Calculated properties

harmonic transition-state theory on RPBE//rev-vdW-DF2 gives the reaction MoHCp2* → MoH(Cp)* + (Cp)* on Si-terminated tetragonal MoSi2(112) (remark: the surface itself rearranges) a log10 of the backward rate constant in s⁻¹ (300 °C, per site at unit coverages) of -9.2.
harmonic transition-state theory on RPBE//rev-vdW-DF2 gives *NH$_3$ → *NH$_2$ + *H on CO*-precovered Mo(110), 12.5 CO* nm⁻² (1.12 nm² cell) (remark: the products may have a lower form, or attract) a log10 of the backward rate constant in s⁻¹ (300 °C, per site at unit coverages) of 6.0.